DFT results

Calculations on C16 Zr2Fe with the RPA on formation and cohesion (on r2SCAN's orbitals) (remark: from hcp Zr) yield a formation energy in the random phase approximation of -0.04 eV/atom.
With r2SCAN+rVV10, we obtain for Sb2S3(101) (Pnma) on an YSF(10-10) (P63/mmc) substrate a work of separation W_sep of 0.504 J/m², a closest atomic contact across the interface of 2.69 Å and a dipole-induced potential shift at the interface of 0.164 eV.
Calculations on V2AlC(0001) (P63/mmc) on a CdS(111)A (F-43m) substrate with r2SCAN+rVV10 (remark: this method failed a lab check: work of separation) yield a work of separation W_sep of 2.90 J/m².
Calculations on P-4m2 HgCdTe2(001) [zincblende (100)] on C2/m Al2O3(100) with r2SCAN+rVV10 yield a work of separation W_sep of 0.277 J/m², a closest atomic contact across the interface of 3.00 Å and a dipole-induced potential shift at the interface of 0.250 eV.
Calculations on Pnma SrCO3(101) on P-1 HfZrO4(001) [baddeleyite (001)], fit 2 with r2SCAN+rVV10 with HSE06 band edges yield a hole barrier from SrCO3 into HfZrO4 of -0.105 eV and an electron barrier from HfZrO4 into SrCO3 of 0.929 eV.
Calculations on Pt2Si(100) (I4/mmm) on a Cu2CdGeTe4(001) (I-42m) substrate with r2SCAN+rVV10 yield a closest atomic contact across the interface of 2.37 Å and a dipole-induced potential shift at the interface of 0.793 eV.
With r2SCAN+rVV10 with HSE06 band edges, we obtain for Cu2O(111) (Pn-3m)/ZnSiN2(100) (Pna21) a hole barrier from Cu2O into ZnSiN2 of 1.22 eV and an electron barrier from ZnSiN2 into Cu2O of -1.71 eV.
With r2SCAN+rVV10 with HSE06 band edges, we obtain for a vertical HfSe3/MoTeS heterostructure of monolayers an electron barrier from MoTeS into HfSe3 of 0.0924 eV.